Computed values

1. YHfIr2 [P4/mmm], (110) surface, 9.1 Å film: PBEsol surface energy per unit area 1.68 J m-2
2. ZrIn3 [I4/mmm], (100) surface, 6.3 Å film: LDA (remark: doubtful: it includes the strain energy of another functional's geometry) surface energy per unit area 1.37 J m-2
3. Mg2HfGa5 [I4/mmm], (100) surface plane, 4.0 Å thick film: HSE06 (remark: doubtful: it includes the strain energy of another functional's geometry) surface energy per unit area 1.03 J m-2
4. YbPb [P4/mmm], (110) surface, 5.0 Å film: HISS (remark: doubtful: it includes the strain energy of another functional's geometry) surface energy per unit area 0.49 J m-2
5. V3Ir [Fm-3m], (110) surface plane, 8.4 Å thick film: optB88-vdW (remark: doubtful: it includes the strain energy of another functional's geometry) surface energy per unit area 3.02 J m-2
6. SrPt2In2 [C2/m], (010) surface, 8.8 Å film: r2SCAN surface energy per unit area 0.98 J m-2
7. ScZrTe [P4/nmm], (100) surface plane, 12.2 Å thick film: mBEEF (remark: doubtful: it includes the strain energy of another functional's geometry) surface energy per unit area 1.04 J m-2
8. Sc3Rh2Ag [P4/mmm], (110) surface plane, 4.5 Å thick film: PET-OMat-S (machine-learned potential) surface energy per unit area 1.20 J m-2
9. InBiTe2 [R3m], (11-20) surface plane, 11.0 Å thick film: HSE06 surface energy per unit area 0.25 J m-2
10. Sc2CuGa2 [C2/m], (010) surface, 8.2 Å film: PBEsol surface energy per unit area 1.70 J m-2
11. Ti2PtNiAl2 [P-6m2], (11-20) surface plane, 6.5 Å thick film: HISS (remark: doubtful: it includes the strain energy of another functional's geometry) surface energy per unit area 2.23 J m-2
12. Ti2Fe3Sb2 [R3m], (11-20) surface plane, 6.3 Å thick film: r2SCAN+rVV10 (remark: doubtful: it includes the strain energy of another functional's geometry) surface energy per unit area 2.25 J m-2
13. Al2BPAs2 [P3m1], (11-20) surface, 3.7 Å film: r2SCAN surface energy per unit area 0.40 J m-2
14. TiCu2 [Cmcm], (100) surface, 11.8 Å film: EAM (force field) surface energy per unit area 1.61 J m-2
15. FePd6Zn5 [C2/m], (100) surface, 19.6 Å film: HSE06 (remark: doubtful: it includes the strain energy of another functional's geometry) surface energy per unit area 1.26 J m-2
16. V8AlGe2 [C2/m], (100) surface plane, 10.8 Å thick film: PBEsol surface energy per unit area 2.34 J m-2
17. Sr2SnS3 [C2/c], (001) surface, 11.9 Å film: HSE06 surface energy per unit area 0.40 J m-2
18. Zr4CoPt [P4/mcc], (101) surface plane, 4.1 Å thick film: HSE03 (remark: doubtful: it includes the strain energy of another functional's geometry) surface energy per unit area 1.76 J m-2
19. Sr2Cu [C2/m], (010) surface plane, 4.3 Å thick film: HSE06 (remark: doubtful: it includes the strain energy of another functional's geometry) surface energy per unit area 0.49 J m-2
20. MgZr2Au3 [P4/mmm], (101) surface plane, 11.9 Å thick film: PBEsol surface energy per unit area 1.69 J m-2
21. BaSi [Pnma], (010) surface plane, 10.2 Å thick film: SevenNet-0 (machine-learned potential) surface energy per unit area 0.31 J m-2
22. FeRh5Pt4 [P4/mmm], (110) surface, 7.7 Å film: PBEsol (remark: not the ground state) surface energy per unit area 2.55 J m-2
23. KLi2F3 [I4/mmm], (100) surface plane, 7.5 Å thick film: HSE06 surface energy per unit area 0.41 J m-2
24. Pt7SnSb2 [I4/mmm], (100) surface, 5.9 Å film: r2SCAN surface energy per unit area 1.33 J m-2